{"formula": "ZrSSe", "sg": "P21/m", "case": "-1.5% biaxial strain parallel to (100)", "xc": "HSE06+D3", "longest center-to-vertex distance in the Se coordination polyhedron [angstrom]": 2.680, "ε_zz (z normal to the (100) plane) [%]": 0.578}